At the optPBE-vdW level, ordered Ge0.25Si0.75 in P-6m2 shows a V/N of 21.3 A^3/atom.